compound, system, theory, remark, result
isolated GaN(0001) slab of 7 cation planes built from the P6_3mc wurtzite phase, "2×2 cell (35 Å²), OH⁻ on the +P face and H⁺ on the −P face, 3 each, 1 Sc-for-Ga substitution(s) in the outermost cation layer at the +P surface", LDA on r²SCAN+rVV10 geometries, not checked against measurements, solution energy (taking up rock-salt ScN and giving off wurtzite GaN) -0.671 eV per Sc
a free-standing (001) film of 6 cation layers cut from polar orthorhombic (Pca21) Hf0.5Zr0.5O2, "polar axis c, Hf and Zr in alternate planes, 1×2 cell, with 2 × (OH⁻ added on the positive face and H⁺ added on the negative face), doped with 2 Sc for Hf and 1 O vacancy per 53 Å² cell, dopants in the outermost cation layer at the polarization's positive face", r²SCAN+rVV10, not checked against measurements; includes a lasting rearrangement of the host, ΔE_sol for host + bixbyite Sc2O3 → Sc-doped host + monoclinic HfO2 0.054 eV per Sc
a free-standing (0001) film of 7 cation layers cut from wurtzite (P63mc) AlN, "2×2 cell, with 3 × (OH⁻ added on the positive face and H⁺ added on the negative face), doped with 1 Sc for Al per 33 Å² cell, dopants in the outermost cation layer at the polarization's positive face", one-shot HSE06 on r²SCAN+rVV10 orbitals and geometries, not checked against measurements; includes a lasting rearrangement of the host, solution energy (taking up rock-salt ScN and giving off wurtzite AlN) -0.599 eV per Sc